Task: estimate the HSE result for a (021)-oriented C₁₄H₁₈O₁₂S₂Zn surface [P1̄] (terminated by O over 3 H, from the bulk band edges).
Answer: electron affinity χ 3.22 eV

Task: estimate the HSE result for a (101̄0)-oriented SrMg₅P₄ surface [P3̄m1] (terminated by half a layer of Mg₂P₂ over half a layer of Mg₂P₂ and SrMg, from the bulk band edges).
Answer: electron affinity χ 3.51 eV

Task: estimate the HSE result for a (001)-oriented Mn₂FeWO₆ surface [P1] (terminated by Fe over 3 O, from the bulk band edges).
Answer: electron affinity χ 2.82 eV

Task: estimate the r²SCAN result for a (111̄)-oriented Cu₂Ga₂Se₃S surface [C2] (terminated by CuGaSeS over Cu, from the bulk band edges).
Answer: electron affinity χ 4.39 eV

Task: estimate the r²SCAN+rVV10 result for the (001) surface of Cd4TeSe3 [Pmm2] (ending in half a plane of Cd over 2 Se, from the bulk band edges).
Answer: electron affinity χ 4.61 eV

Task: estimate the HSE result for a (100)-oriented Ba₄InNbO₈ surface [Cmmm] (terminated by 2 O over Ba₄InNbO₄, from the bulk band edges).
Answer: electron affinity χ 1.37 eV

Task: estimate the r²SCAN+U result for a (001)-oriented HfVO₄ surface [C2/m] (terminated by O over O and HfV, from the bulk band edges).
Answer: electron affinity χ 5.06 eV

Q: What does HSE give for a (100)-oriented cubic double perovskite Sr₂CrTaO₆ surface (terminated by CrTaO₄ over Sr₂O₂, from the bulk band edges)?
A: The electron affinity χ is 2.14 eV.

Q: What does HSE give for a (010)-oriented Sr₃Si₂As₄ surface [C2/c] (terminated by Sr over SrAs₂, from the bulk band edges)?
A: The electron affinity χ is 2.54 eV.

Q: What does r²SCAN give for the (0001) surface of BaAl(BO3)F2 [P-62c] (ending in F over Ba, from the bulk band edges)?
A: The electron affinity χ is -0.83 eV.

Task: estimate the r²SCAN result for a (110)-oriented CuFe₂InSe₄ surface [I4̄2m] (terminated by CuInSe₂ over Se, from the bulk band edges).
Answer: electron affinity χ 4.53 eV

Task: estimate the HSE result for a (0001)-oriented tysonite lanthanum(III) fluoride surface [P3̄c1] (terminated by 3 F over F, from the bulk band edges).
Answer: electron affinity χ 0.46 eV

Task: estimate the r²SCAN result for a (311)-oriented normal spinel magnesium indate surface (terminated by half a layer of In over 3 O, from the bulk band edges).
Answer: electron affinity χ 4.05 eV

Q: What does HSE give for the (110) surface of anti-Ruddlesden-Popper Ca4Sb2O [I4/mmm] (ending in half a plane of Ca over Ca2Sb2O, from the bulk band edges)?
A: The electron affinity χ is 1.20 eV.

Q: What does HSE give for the (10-11) surface of SrMg2As2 [P-3m1] (ending in Mg over As, from the bulk band edges)?
A: The electron affinity χ is 2.10 eV.

Task: estimate the r²SCAN+rVV10 result for a (0001)-oriented InSiSe₃ surface [P3̄1m] (terminated by 3 Se over Si, from the bulk band edges).
Answer: electron affinity χ 4.83 eV

Q: What does HSE give for a (101̄2)-oriented CaCu₂S₂ surface [P3̄m1] (terminated by S over Cu, from the bulk band edges)?
A: The electron affinity χ is 2.49 eV.

Q: What does HSE give for the (001) surface of NaAlF4 [Cmcm] (ending in half a plane of F over NaAlF, from the bulk band edges)?
A: The electron affinity χ is 2.22 eV.

Task: estimate the r²SCAN result for a (201)-oriented cubic holmia surface (terminated by O over Ho, HoO₂, 2 O and O, from the bulk band edges) (remark: 4f levels left out).
Answer: electron affinity χ 1.67 eV

Q: What does r²SCAN give for the (001) surface of Sr2SmSbO6 [P21/c] (ending in O over 2 Sr, from the bulk band edges) (remark: 4f levels left out)?
A: The electron affinity χ is -0.05 eV.

Q: What does r²SCAN give for a (101̄1)-oriented Ba₂H₃Br surface [P3̄m1] (terminated by half a layer of H over H and Ba, from the bulk band edges)?
A: The electron affinity χ is 1.45 eV.

Task: estimate the r²SCAN result for the (001) facet of Li₂SnF₆ (lithium hexafluorostannate) [P4₂/mnm] (terminated by LiF₂ over SnF₂, from the bulk band edges).
Answer: electron affinity χ 2.90 eV

Q: What does r²SCAN+rVV10 give for a (110)-oriented K₃SbSe₃ surface [P2₁3] (terminated by K over Se and 2 Se, from the bulk band edges)?
A: The electron affinity χ is 0.94 eV.

Task: estimate the r²SCAN+rVV10 result for a (001)-oriented Ba₂OTe surface [P4/nmm] (terminated by Ba over Te, from the bulk band edges).
Answer: electron affinity χ 2.06 eV

Task: estimate the r²SCAN result for a (010)-oriented BaSi₆N₈ surface [Imm2] (terminated by 2 N over N, from the bulk band edges).
Answer: electron affinity χ 2.32 eV

Q: What does HSE give for a (010)-oriented SrCaCo(PO₄)₂ surface [P1̄] (terminated by O over O (out of PO), half a layer of O, P (out of PO) and Co, from the bulk band edges)?
A: The electron affinity χ is 2.65 eV.

Task: estimate the HSE result for a (001)-oriented Cu₂MgSiTeSe₃ surface [Cm] (terminated by half a layer of Cu over 2 Se, from the bulk band edges).
Answer: electron affinity χ 3.50 eV

Task: estimate the HSE result for the (11-1) surface of AgOF [P-1] (ending in AgOF over AgOF, from the bulk band edges).
Answer: electron affinity χ 4.43 eV

Q: What does r²SCAN+rVV10 give for a (12̄0)-oriented C₂H₁₀Ga₂Ge₄N₂O₁₂ surface [P1̄] (terminated by 2 O over 2 H, from the bulk band edges)?
A: The electron affinity χ is 3.25 eV.

Task: estimate the HSE result for a (110)-oriented zircon scandium orthovanadate surface (terminated by 2 O over ScV, from the bulk band edges).
Answer: electron affinity χ 4.79 eV

Q: What does r²SCAN give for a (110)-oriented SrCa₃IrO₆ surface [C2] (terminated by O over 2 Ca, O and Ca, from the bulk band edges)?
A: The electron affinity χ is 2.56 eV.

Q: What does r²SCAN give for a (100)-oriented AgZnPS₄ surface [Pna2₁] (terminated by 2 S over Zn, from the bulk band edges)?
A: The electron affinity χ is 3.59 eV.